Computed values

- fluorite-type H2La, r2SCAN-relaxed structure: LAK + Boltzmann transport with a constant mean free path (remark: not checked against measurements) transverse orbital magnetoresistance ratio averaged over three axes for field times mean free path of 100 T nm 0.11 %, transverse orbital magnetoresistance ratio averaged over three axes for field times mean free path of 1000 T nm 8.6 %, longitudinal orbital MR (three-axis average, field × mean free path = 100 T nm) 0.033 %, longitudinal orbital MR (three-axis average, field × mean free path = 1000 T nm) 2.4 %
- zinc-blende GaP [F-43m], Cl on P's site, in its lowest form at each charge: DD-r2SCAN (remark: not checked against measurements) principal value of the isotropic elastic dipole tensor, P, for q = +2 and EF = E_VBM (positive = expansive) 7.1 eV
- a 4-atom Fe cluster on bare monoclinic HfO2(-111), lowest heaped or upright form: r2SCAN+rVV10 smallest Fe-Fe separation within the cluster 2.28 angstrom, nearest-neighbour distance to surface O 1.97 angstrom, Bader net charge on the supported cluster (positive = electron-deficient) 0.51 e, net spin magnetization of the cluster by Hirshfeld partitioning 12.1 μB, cluster–support adhesion energy, E_adh (gas-phase cluster fixed in the adsorbed geometry as reference, positive for binding) 5.16 eV
- Zn-decorated Σ11 (113)[1-10] STGB of FCC Cu, occupying Cu lattice sites, 1.18 solutes per nm²: LAK + Landauer transport (remark: the same calculation in r2SCAN missed its lab check on pure metals' clean boundaries; may not be converged) RA_doped − RA_clean 0.0013 fΩ m², ASR (area-specific resistance) 0.0683 fΩ m², mean electron reflectivity 7.18 %, area-normalized Landauer conductance 1.051 ×10¹⁵ S/m²
- monoclinic Ga2O3, N_O-Cl_O associate, most stable configuration of each charge state: HSE06 (remark: the pair may not be bound; not checked against measurements) E_f(strained) − E_f(unstrained) for q = +2 at EF = E_VBM, hydrostatic ΔV/V0 = -1.5% 248 meV, E_f(strained) − E_f(unstrained) for q = +2 at EF = E_VBM, hydrostatic ΔV/V0 = +1.5% -242 meV, strain-induced shift in formation energy under -2% in-plane biaxial strain on (001), q = +2, EF = E_VBM 622 meV, strain-induced shift in formation energy under +2% in-plane biaxial strain on (001), q = +2, EF = E_VBM -394 meV, change in defect formation energy at -1% strain under uniaxial stress along [100], charge state +2, Fermi level at the VBM 108 meV, change in defect formation energy at +1% strain under uniaxial stress along [100], charge state +2, Fermi level at the VBM -104 meV
- clean Ru(0001), reaction Hf(NEtMe)4 → C12H31HfN4* + H* (by C-H scission; Hf(NEtMe)4 = tetrakis(ethylmethylamido)hafnium) at a full inhibitor layer of butanal (bound by butanal → C4H7O* + ½ H2; 3.8 per nm²), simulation cell cross-section 1.57 nm²: optB88-vdW//r2SCAN+rVV10 (remark: not checked against measurements; an unconfirmed saddle; the inhibitors move aside, over an unknown barrier) ΔETS (vs. separated reactants) 0.35 eV, barrier height measured from the adsorbed state 1.40 eV, inhibitor-induced shift in transition-state energy (inhibited minus uninhibited surface, each at its best site) 2.98 eV
- Si-C bond-breaking step in wet etching of low-k SiCOH (modeled by the SiF3-CH3 cluster) by aqueous HF2⁻, no further explicit waters, etchant at 1 mol/L, associative path: ωB97M-V/C-PCM//B3LYP-D4 (remark: this method missed its lab check; no saddle was found, so a constrained structure stands in for it; in ωB97M-V/SMD it lies below a neighboring minimum, so is no barrier from that side; with so few waters the separated reactants lie too high, so the etchant seems too reactive) ΔG_TS1 relative to the sum of the isolated reactants (Si–F bond making, T = 25 °C) 25.1 kJ mol⁻¹
- wurtzite AlN [P63mc], Ge on Al's site next to a vacancy of Al, in its lowest form at each charge: DD-r2SCAN (remark: not checked against measurements) V_rel (q = -1, EF = VBM) 3.9 Å^3, relaxation volume in charge state -1 with the Fermi level at the conduction band minimum -3.2 Å^3, ∂E^f/∂ε_biax, (001) plane, tensile ε > 0, q = -1, EF = VBM -248 meV/%, rate of change of the formation energy with uniaxial-stress tensile strain along [100], q = -1, Fermi energy at the valence band edge, lowest value over orientations -90 meV/%, max. dE_f/dε over orientations (uniaxial stress ∥ [100], tensile ε > 0, q = -1, EF = E_VBM) -88 meV/%
- wurtzite GaN with Mg on 16.7% of the cation sites and Zr on 16.7% of the cation sites, (0001) film at +2% biaxial strain, one quasi-random Ga32Mg8Zr8N48 cell: r2SCAN (remark: the same calculation in r2SCAN+rVV10 missed its lab check) ordinary component of the high-frequency dielectric tensor, E ⊥ c 5.83, high-frequency dielectric constant parallel to the c axis 5.94
- Si(100)-(2×1):H,OH (one of each per dimer, OH at the same end of every dimer in a row), band of the rock of CH3 bonded to C (mixed with the skeletal bend at N bonded to two C and Hf; skeletal bend at Hf bonded to three N and O; the 3rd highest in wavenumber of 3 such; one mode per cell) at the reacting site after the step O-H* + Hf(NEtMe)4 → O-Hf(NEtMe)3* + HNEtMe, supercell cross-section 1.2 nm²: PBEsol (remark: not checked against measurements; the product may have lower forms; rough, from few k-points) total in-plane IR intensity per cell (both components added) 25 km/mol
- SH⁻ formation via P atom loss upon electron attachment to gas-phase P(SH): ωB97M-V//ωB97X-D3(BJ) (remark: not checked against measurements; a ground state's spin is unsure) 0 K thermochemical limit for the reaction 0.52 eV
- monoclinic ZrO2 [P21/c], Cl on O's site, in its lowest form at each charge: DD-r2SCAN (remark: the supercell may bias an open shell's anisotropy; not checked against measurements) dE_f/dε for biaxial strain in the (001) plane, tension positive, q = 0 -234 meV/%, strain derivative of the defect formation energy under uniaxial tension along [100], charge state 0 -14 meV/%
- SiO2 [P3121], α-quartz structure, in tension along [0001], other stresses relaxed: r2SCAN (remark: on a k-mesh that may miss the band edges; past the peak, where the crystal may have given way; past the first instability in r2SCAN) calculated Eg at 48.8% strain in tension 1.15 eV
- aqueous PO(OH)2-OSi(OH)3 + H2O reaction (P–O cleavage, cluster model of phosphosilicate glass), 3 further explicit waters, in pure water, a second alternative to the lowest path found, dissociative path: ωB97M-V/SMD//B3LYP-D4 (remark: this method missed its lab check; rough, as a constrained structure stands in for a saddle) free energy of activation ΔG_act (25 °C, max. rise from reactants or any prior minimum) 158.9 kJ mol⁻¹
- adsorbed CF3COOH on hydroxylated alpha-Al2O3(0001), 15.3 bridging OH/nm², molecularly adsorbed at 0.73 per nm²: rev-vdW-DF2//r2SCAN+rVV10 (remark: not checked against measurements; partly dissociated, with a bond stretched by over 18%) adsorption energy, negative when adsorption is favourable -1.11 eV
- O dangling bond with a single Al back neighbor near the interface of an amorphous Al2O3 film on monolayer WSe2, 1.2 Å from interface 2 on the amorphous Al2O3 side: HISS (remark: one site in one model; one charge is only metastable; the defect moves or rebonds away from this site; not converged with the cell's size; the same calculation in HSE06 missed its lab check) energy separation from the monolayer WSe2 VBM up to the (+1/-1) transition level -1.04 eV
- amorphous InGaZnO_x (In/Ga/Zn molar ratio 5/1/3), In atom (bonded to 6 O; 3.74 Å from the defect) at an O vacancy (charge +2; the missing O was bonded to 4 In; nearest metals In at 2.1 Å, In at 2.4 Å, In at 2.5 Å, In at 2.6 Å and Zn at 3.7 Å): r2SCAN (remark: such values missed their lab check, which had only other elements; a learned potential made the glass) ¹¹⁵In NQCC (C_Q) -72 MHz, EFG asymmetry parameter η 0.46
- solid Ta(C2H6Te)Cl5 (C2H6Te has SMILES C[Te]C), molecular crystal, space group Cmc21, 2 formula units per primitive cell: rev-vdW-DF2 mean Ta–Cl bond distance 2.336 angstrom, mean Ta–Te bond distance 3.002 angstrom, shortest intermolecular Cl···H distance 2.83 angstrom, shortest Cl···Cl contact between neighboring molecules 3.51 angstrom, shortest intermolecular Te···Cl distance 3.87 angstrom
- amorphous InGaZnO4 of low density (5.24 g/cm³), In atom (bonded to 6 O; 3.45 Å from the defect) at an O vacancy holding one H (charge -1; as H on metal; the missing O was bonded to 2 In and 2 Zn; nearest metals In at 1.7 Å, Zn at 1.8 Å, In at 2.1 Å, Zn at 2.3 Å and Ga at 3.4 Å): r2SCAN (remark: such values missed their lab check, which had only other elements; a learned potential made the glass; it may ionize in a larger cell; metals trap two of the electrons, and in HSE06 such forms are almost never as stable as charge +1; the sign means little, as η is near 1) ¹¹⁵In NQCC (C_Q) 100 MHz, EFG asymmetry parameter η 0.95
- a-C:H with a hydrogen content of 36 at.% (simulation cell C96H54), reaction C=C + H2O → C(OH)-CH of one molecule with one C=C bond, at one 1.33 Å bond picked as typical, with the attacked C bonded to 3 C, and the double bond's other C to 3 C at angles of 108° and 125° to the bond: r2SCAN+rVV10 (remark: not checked against measurements; the glass is a bond-switching model) energy of the molecular precursor state relative to the gas-phase molecule plus the empty glass -0.19 eV
- silver at the [1-10] tilt Σ3 (111) symmetric coincidence-site-lattice grain boundary in BCC Mo, Γ = 1/0.69 atoms/nm²: PBEsol (remark: only its sign in r2SCAN was checked against measurements) Rice-Wang change in work of separation per solute atom, solute at its most stable site on either fracture surface (negative if embrittling) -1.00 eV
- β-N4Si3, point defect Re_Si, total spin moment of 0 μB in the -1 charge state and 1 μB in the -2 charge state, with a metastable structure in the -1 charge state: HSE06 (remark: one charge is never the lowest (negative U); such values missed their lab check) reorganization energy in charge state -1, from the optimized geometry of charge state -2 0.87 eV, dimensionless Huang–Rhys coupling constant S for the defect relaxing in charge state -1 from its charge -2 geometry 21, effective mode energy in charge state -1, one-dimensional -1/-2 configuration coordinate 34 meV, reorganization energy in charge state -2, from the optimized geometry of charge state -1 0.83 eV, dimensionless Huang–Rhys coupling constant S for the defect relaxing in charge state -2 from its charge -1 geometry 21, effective mode energy in charge state -2, one-dimensional -1/-2 configuration coordinate 32 meV
- free pair of neutral ruthenium and iridium atoms, for the lowest state found, signed by the polarity of the iridium end: scalar-relativistic r2SCAN permanent dipole moment (PDM) at R = 0.4 Å -5.29 D, permanent dipole moment (PDM) at R = 0.45 Å 0.35 D, permanent dipole moment (PDM) at R = 0.5 Å -1.73 D, permanent dipole moment (PDM) at R = 0.6 Å 1.22 D, permanent dipole moment (PDM) at R = 0.7 Å 0.61 D, permanent dipole moment (PDM) at R = 0.8 Å -1.38 D
- amorphous InGaZnO_x (In/Ga/Zn molar ratio 10/1/1), O atom (bonded to 2 In and 1 Ga; 3.78 Å from the defect) at an O vacancy holding two H (charge +2; as one H on metal and a hydroxyl; the missing O was bonded to 3 In and 1 Zn; nearest metals In at 1.9 Å, In at 2.3 Å, Zn at 2.6 Å, In at 2.8 Å and In at 3.4 Å): LAK on r2SCAN geometries (remark: such values missed their lab check; a learned potential made the glass) ¹⁷O quadrupole coupling C_Q (eQV_zz/h) 4.38 MHz